Computed values

hybrid DFT (HSE06) run on monoclinic HfO2, S replacing O paired with Si replacing Hf, charge -1, spin 1/2, on the O site with 4 Hf at a mean 2.20 Å, about C1 symmetry, nucleus: O with 4 Hf at 2.13 to 2.34 Å, 5.01 Å from the atom with the most spin (remark: this charge is never the stable one) finished: p-orbital spin population in the atom's PAW sphere = 0.006 electrons
HSE06 on r2SCAN geometries run on non-crystalline In-Ga oxide of metal composition In:Ga = 2:1, O atom (bonded to 3 In; 2.22 Å from the defect) at interstitial H (charge +1; as a hydroxyl; nearest metals In at 2.5 Å, In at 2.6 Å, In at 2.8 Å, Ga at 2.9 Å and In at 3.0 Å) (remark: such values missed their lab check; a learned potential made the glass; includes a lasting rearrangement of the glass) finished: C_Q (e²qQ/h) of ¹⁷O = 4.75 MHz